First-principles data

At the rev-vdW-DF2 level, a (111) slab of L12 Pt3Sc (9.2 Å film) shows a WF of 5.16 eV. According to rev-vdW-DF2, a (001) slab of C3Hf2Ta [Immm, No. 71] (14.5 Å film) has a WF of 3.57 eV. At the WC level, a (110) slab of Al2CoNi [P4/mmm, No. 123] (8.2 Å film) (remark: doubtful) shows a WF of 4.88 eV. At the PBE level, a (100) slab of Mo5Ti [P2/m, No. 10] (5.5 Å film) shows a WF of 3.86 eV.